Computed values

When the band of the bend of SiH bonded to three Si (2 modes per cell) at the reacting site after the step NH3(g) → NH2* + H* (at two bonded surface atoms (bare Si and bare Si)) on H-terminated Si(110) (apart from the reaction site) (1.3 nm² surface cell) is calculated with GGA-PBEsol (remark: not checked against measurements; the product may have lower forms), the out-of-plane IR intensity per cell is 1.1 km/mol.
We ran GGA-PBEsol on the band of the O-H stretch of hydrogen-bonded OH bonded to Si (one mode per cell) at the reacting site before the step O-H* + O-Hf(NEtMe)3* → (O)2Hf(NEtMe)2* + HNEtMe (earlier: Hf(NEtMe)4 binds at O-H and loses NEtMe as HNEtMe) on amorphous SiO2 with a surface OH density of 4.1 nm⁻² (1.5 nm² surface cell) (remark: not checked against measurements; one small patch, and a learned potential made the glass) and found that its out-of-plane IR intensity per cell is 730 km/mol.